With PBEsol+DMFT, we obtain for Ga incorporated on the Zn sublattice (GaZn) in tetragonal Mn2ZnTe4 [I41/amd] (substitution level 1/4) a max. long-lived d moment (PM state) of 3.948 μ_B and a max. d-shell μ_inst of 4.050 μ_B. Calculations on hexagonal AlAuHf(11-20) surface [P-6m2] (6.6 Å thick film) with PBEsol yield a surface energy of 1.89 J m⁻². With r²SCAN, we obtain for tetragonal Pt7Hf(1 0 0) surface [I4/mmm] (5.9 Å thick film) an average nearest-neighbor distance of 2.738 Å, a distance between the top and bottom atomic planes of the slab of 4.046 Å and a shortest interatomic distance of 2.728 Å. Calculations on monoclinic Al7Ag2CaSr2 [C2/m] with vdW-DF-cx yield a density of states within about 0.4 eV of the Fermi energy of 0.410 states/eV per atom. Calculations on a slab model of the (001) surface of In2PdSr2 (about 11 Å thick, orientation given in the ordered crystal's axes, with tin in place of the outermost indium) with vdW-DF-cx yield a theoretical bandgap of 0.00 eV. Calculations on tetragonal ordered Sr0.5Ca2.5Mg2(1 1 0) surface [P4/mmm] (11.1 Å thick film) with vdW-DF3-opt1 (remark: doubtful: it includes the strain energy of another functional's geometry) yield a surface energy of 0.60 J m⁻². With r²SCAN+rVV10, we obtain for hexagonal GaNiTi4N2(11-20) surface [P-6m2] (5.9 Å thick film) a work function of 3.31 eV. Calculations on B incorporated on the C sublattice (BC) in hexagonal Tl3CO3F [P63/m] (substitution level 1/4) with r²SCAN+rVV10 (remark: doubtful: the moment doesn't fit the electron count, so bands are partly filled on this k-mesh) yield a M_tot per cell of 0.875 μ_B and a maximum local spin moment of 0.167 μ_B. With MACE-MPA-0 (machine-learned potential), we obtain for hexagonal SnCoTi [P63/mmc] a formation energy of -0.31 eV atom⁻¹. Calculations on the (0001) surface of Nb3Se4 [P63/m] (8.6 Å film) with PBEsol yield a work function of 4.35 eV. With HSE12, we obtain for a (110) film of Y2NiZn (about 10 Å thick, with Lu for the outermost Y) a work function of 3.37 eV. With r²SCAN, we obtain for hexagonal Bi2CoY6 [P-62m] a density of states within about 0.4 eV of the Fermi energy of 1.081 states/eV per atom.